{"compound": "OH-terminated α-cristobalite SiO2(101) bearing 4.9 single Si–OH groups per square nanometer", "system": "N atom (in CuH3N2; bonded to H, N and Cu) of the adsorbed product of the step O-Cu(hfac)* + N2H4 → O-Cu(NHNH2)* + Hhfac (earlier: Cu(hfac)2 binds at O-H and loses hfac as Hhfac), surface coverage 0.61 nm⁻²", "method": "r2SCAN ΔSCF on r2SCAN+rVV10 geometries", "remark": "its lab check passed, but had no case like this; the product may have lower forms; less sure, as electrons probably drifted into a level that the hole pulls down; about the mean of a spin-split line", "N 1s core-level binding energy (CLBE, from the surface's pre-adsorption vacuum level, aligned to one measured peak) [eV]": 406.00}
{"compound": "bare β-Si3N4(10-10)", "system": "surface N atom (bonded to H and 2 Si; donating an H bond to N; level with the adsorbate-free surface's top heavy atom) beside reacted acetic acid (split into C2H3O2 (on Si) and H (on N)), coverage 0.76 per nm²", "method": "PBEsol ΔSCF on r2SCAN+rVV10 geometries", "remark": "its lab check passed, but had no case like this; other products may be lower", "N 1s core-level binding energy (CLBE, from the surface's pre-adsorption vacuum level, aligned to one measured peak) [eV]": 403.29, "N 1s binding energy shift relative to the substrate peak [eV]": -0.37}
{"compound": "clean AlN(10-10) surface", "system": "surface N atom (bonded to 3 Al, and to C of the adsorbate; level with the adsorbate-free surface's top heavy atom; one of 2 alike) beside reacted hexafluoroacetylacetone (enol) (split into C5H2F5O2 (on Al and N) and F (on Al)), surface coverage 1.08 nm⁻²", "method": "r2SCAN ΔSCF on r2SCAN+rVV10 geometries", "remark": "its lab check passed, but had no case like this; other products may be lower", "N 1s core-level binding energy (CLBE, from the surface's pre-adsorption vacuum level, aligned to one measured peak) [eV]": 402.57, "N 1s binding energy shift relative to the substrate peak [eV]": 1.46, "N 1s BE shift from the substrate line (initial-state part only) [eV]": 1.02, "screening component of the substrate-referenced nitrogen 1s binding-energy shift [eV]": 0.44}
{"compound": "pristine monoclinic HfO2(-111)", "system": "N atom (bonded to 3 C, and to Hf of the surface) of intact adsorbed NMe3, surface coverage 0.76 nm⁻²", "method": "r2SCAN ΔSCF on r2SCAN+rVV10 geometries", "remark": "its lab check passed, but had no case like this", "N 1s core-level binding energy (CLBE, from the surface's pre-adsorption vacuum level, aligned to one measured peak) [eV]": 405.53}
{"compound": "GaN(10-10) with one NH2 adsorbed at each top-layer Ga site and one H at each top-layer N site", "system": "surface N atom (bonded to 2 H, and to C of the adsorbate; accepting an H bond from N, donating an H bond to N; 0.9 Å above the adsorbate-free surface's top heavy atom) beside reacted CO (turned into CH2NO (with NH2 from the slab, on Ga)), surface coverage 1.01 nm⁻²", "method": "r2SCAN ΔSCF on r2SCAN+rVV10 geometries", "remark": "its lab check passed, but had no case like this; other products may be lower", "N 1s core-level binding energy (CLBE, from the surface's pre-adsorption vacuum level, aligned to one measured peak) [eV]": 403.69, "N 1s binding energy shift relative to the substrate peak [eV]": 2.62, "N 1s BE shift from the substrate line (initial-state part only) [eV]": 0.88, "screening component of the substrate-referenced nitrogen 1s binding-energy shift [eV]": 1.74}
{"compound": "bare Ir(111)", "system": "N atom (bonded to C and Ta, and to Ir of the surface) of intact adsorbed Ta(NtBu)(NEt2)3, coverage 0.63 per nm²", "method": "RPBE ΔSCF on r2SCAN+rVV10 geometries", "remark": "its lab check passed, but had no case like this", "N 1s BE (vs. E_F, one-point calibration to experiment) [eV]": 396.92}
{"compound": "fluorine-passivated Si(100)-2×1 surface with a single F on every dimer atom", "system": "N atom (in C2H6N; bonded to 2 C, and to Si of the surface) of reacted HfCp(NMe2)3 (split into C9H17FHfN2 (with F from the slab, with no bond to the surface) and C2H6N (on Si)), surface coverage 0.85 nm⁻²", "method": "r2SCAN ΔSCF on r2SCAN+rVV10 geometries", "remark": "its lab check passed, but had no case like this; other products may be lower", "N 1s core-level binding energy (CLBE, from the surface's pre-adsorption vacuum level, aligned to one measured peak) [eV]": 403.99}
{"compound": "bare (0001)-oriented cobalt surface", "system": "N atom (bonded to H, C and N) of intact adsorbed 1,2,4-triazole, surface coverage 1.19 nm⁻²", "method": "RPBE ΔSCF on r2SCAN+rVV10 geometries", "remark": "its lab check passed, but had no case like this", "N 1s BE (vs. E_F, one-point calibration to experiment) [eV]": 401.05}
{"compound": "bare (001) surface of C54-TiSi2", "system": "N atom (bonded to 2 C and W, and to Ti of the surface) of intact adsorbed W(NtBu)2(NMe2)2, surface coverage 0.64 nm⁻²", "method": "r2SCAN ΔSCF on r2SCAN+rVV10 geometries", "remark": "its lab check passed, but had no case like this; the thin slab distorts; the surface is metastable, as it has a lower form; partly dissociated, with a bond stretched by over 18%; a bond of the surface opens", "N 1s BE (vs. E_F, one-point calibration to experiment) [eV]": 397.95}
{"compound": "TiN(111) with a complete NH monolayer at the would-be N positions", "system": "surface N atom (bonded to H and 3 Ti, and to Zr of the adsorbate; donating an H bond to Cl; 0.1 Å above the adsorbate-free surface's top heavy atom; one of 3 alike) beside intact adsorbed ZrCl4, surface coverage 1.08 nm⁻²", "method": "RPBE ΔSCF on r2SCAN+rVV10 geometries", "remark": "its lab check passed, but had no case like this; an idealized termination", "N 1s BE (vs. E_F, one-point calibration to experiment) [eV]": 396.80, "N 1s binding energy shift relative to the substrate peak [eV]": -0.42}
{"compound": "bare (111)-oriented aluminum surface", "system": "N atom (bonded to 2 C and Sn; one of 2 alike) of intact adsorbed Sn(NMe2)4, surface coverage 0.91 nm⁻²", "method": "r2SCAN ΔSCF on r2SCAN+rVV10 geometries", "remark": "its lab check passed, but had no case like this; partly dissociated, with a bond stretched by over 18%; at best metastable, as a reacted form is lower; a charge-transfer final state, so the main line may lie higher", "N 1s BE (vs. E_F, one-point calibration to experiment) [eV]": 397.64}
{"compound": "clean, distorted cubic TaN(100) surface", "system": "N atom (bonded to 2 C and Zr, and to Ta of the surface; N-C 1.47 to 1.48 Å, N-Zr 2.33 Å, N-surface Ta 2.33 Å; one of 2 alike) of intact adsorbed Zr(NEtMe)4, surface coverage 0.65 nm⁻²", "method": "r2SCAN ΔSCF on r2SCAN+rVV10 geometries", "remark": "its lab check passed, but had no case like this; the thin slab distorts; the surface is metastable, as it has a lower form; the slab is probably too thin, so it may be 0.4 eV off; the hole is probably overscreened in this small cell", "N 1s BE (vs. E_F, one-point calibration to experiment) [eV]": 399.07, "N 1s binding energy shift relative to the substrate peak [eV]": 0.65, "screening component of the substrate-referenced nitrogen 1s binding-energy shift [eV]": 1.11}